## tribarium tungstate (C2/m, No. 12)
GW (G0W0@r²SCAN) results
calculated least direct gap: 4.78 eV
quasiparticle weight at valence top: 0.75
quasiparticle weight at conduction bottom: 0.81
calculated band gap with spin-orbit coupling: 4.37 eV
calculated least direct gap with spin-orbit coupling: 4.76 eV

## AlZn2Sr (Cmcm, No. 63)
r²SCAN results
width of hyperbolic range: 0.00 eV
mean interband ε2 from 800 to 2500 nm: 26

## Pd5Hf3 (P4/mmm, No. 123)
r²SCAN results
remark: metallic, and in good metals electrons carry most of the heat
bulk over shear modulus: 3.04
longitudinal sound speed: 4.37 km/s
transverse sound speed: 2.09 km/s
mean sound speed: 2.35 km/s
Debye temperature: 271 K
minimum lattice thermal conductivity: 0.71 W/(m K)

## SrC8 (Fddd, No. 70)
r²SCAN results
formation energy: -0.1 eV per atom